Computed values

[DD-PBE0 on HSE06 geometries] zinc-blende GaP (space group F-43m), Te on P's site next to interstitial H, charge +1, spin 1/2, about Cs symmetry, nucleus: P with 1 H at 1.50 Å and 4 Ga at 2.36 to 2.62 Å, 2.62 Å from the atom with the most spin (remark: this charge is never the stable one; the isotropic part lacks core polarization): ³¹P isotropic hyperfine interaction a_iso = 102 MHz, ³¹P anisotropic hyperfine coupling constant b (A∥ = a + 2b) = -9.04 MHz
[HSE06] hafnon (HfSiO4), Al–P complex (AlSi–PSi), charge -1, spin 1/2, about C1 symmetry, nucleus: P with 4 O at 1.60 to 1.69 Å, part of the defect and with the most spin (remark: this charge is never the stable one; the isotropic part lacks core polarization): ³¹P isotropic hyperfine interaction a_iso = 2937 MHz, ³¹P anisotropic hyperfine coupling constant b (A∥ = a + 2b) = 130 MHz
[HSE06] zinc-blende InP (space group F-43m), Mn on In's site, charge -1, spin 5/2, about Td symmetry, nucleus: P with 1 Mn at 2.48 Å and 3 In at 2.54 Å, 2.48 Å from the atom with the most spin, mean of 4 alike (remark: the isotropic part lacks core polarization): ³¹P isotropic hyperfine interaction a_iso = 5.06 MHz, ³¹P anisotropic hyperfine coupling constant b (A∥ = a + 2b) = 0.08 MHz
[PBEsol on HSE06 geometries] 4H-SiC (space group P63mc), F on C's site next to P on C's site, 4H polytype, charge +1, spin 1/2, on the quasi-cubic site of C and the quasi-cubic site of C, about C1 symmetry, nucleus: P with 4 Si at 2.16 to 2.24 Å, part of the defect, 3.54 Å from the atom with the most spin (remark: the isotropic part lacks core polarization; in a test radical the isotropic part was over 25% off the all-electron value): ³¹P isotropic hyperfine interaction a_iso = 59.5 MHz, ³¹P anisotropic hyperfine coupling constant b (A∥ = a + 2b) = 6.77 MHz
[DD-PBE0 on HSE06 geometries] ZrSiO4 (space group I41/amd), N on O's site next to P on Si's site, charge +1, spin 1/2, about Cs symmetry, nucleus: P with 3 O at 1.54 Å and 1 N at 1.63 Å, part of the defect, 1.63 Å from the atom with the most spin (remark: the isotropic part lacks core polarization): ³¹P isotropic hyperfine interaction a_iso = -87.2 MHz, ³¹P anisotropic hyperfine coupling constant b (A∥ = a + 2b) = -2.12 MHz